Computed values

W3NbSSe7 [Pm], V_Se× (site 2 of 7), relative to the pure elements, supercell of 24 atoms by r2SCAN (remark: doubtful: it includes the strain energy of another functional's geometry) => defect formation enthalpy ΔHf 3.3 eV
Bi2Sn2Ca [Cmcm], V_Bi× (next to 4 Bi, 4 Ca and 4 Sn), relative to the pure elements, supercell of 30 atoms by MS-B86bl (remark: doubtful: it includes the strain energy of another functional's geometry) => defect formation enthalpy ΔHf 0.9 eV
MoZr2B6 [P6/mmm], V_B×, relative to the pure elements, supercell of 27 atoms by r2SCAN => defect formation enthalpy ΔHf 1.8 eV
HgI2, neutral I vacancy (site 1 of 3) in a sheet, 24-atom cell, Hg-rich by HSE06 (remark: doubtful: it includes the strain energy of another functional's geometry) => defect formation enthalpy ΔHf 1.5 eV
SnPb4S5 [C2/m], Cu_i×, relative to the pure elements, supercell of 30 atoms by vdW-DF3-opt1 (remark: doubtful: it includes the strain energy of another functional's geometry) => defect formation enthalpy ΔHf 1.4 eV
Al6In2As3Sb5 [R3m], As_Sb× (site 3 of 5), relative to the pure elements, supercell of 48 atoms by SevenNet-0+D3(BJ) (machine-learned potential) => defect formation enthalpy ΔHf -0.6 eV
Cd5ZnS5Se [Cm], neutral Se-on-S antisite (site 4 of 5), 36-atom cell, from the pure elements by PBEsol+D3(BJ) (remark: doubtful: it includes the strain energy of another functional's geometry) => defect formation enthalpy ΔHf 0.4 eV
Co6Fe5Si [Immm], V_Co× (14-fold site), relative to the pure elements, supercell of 24 atoms by PBEsol => defect formation enthalpy ΔHf 1.4 eV